Simulation summary

HSE06 run on monoclinic zirconium(IV) oxide, nearest-neighbor Mg_Zr–Hf_Zr pair (remark: shallow levels aren't counted) finished: most negative thermodynamically stable charge state = -2 e
HSE06 run on ordered Hf0.5Zr0.5O2 in Pc, nearest-neighbor Y_Hf–La_Zr pair, ordered alloy structure (remark: shallow levels aren't counted) finished: most negative thermodynamically stable charge state = -2 e
HSE06 run on m-hafnium(IV) oxide, nearest-neighbor Lu_Hf–Lu_Hf pair (remark: shallow levels aren't counted) finished: most negative thermodynamically stable charge state = -2 e
HSE06 run on quartz-type germanium(IV) oxide, nearest-neighbor Va_O–N_O pair (remark: N_O–v_O(-1) has rearranged away from the named sites; shallow levels aren't counted) finished: most negative thermodynamically stable charge state = -1 e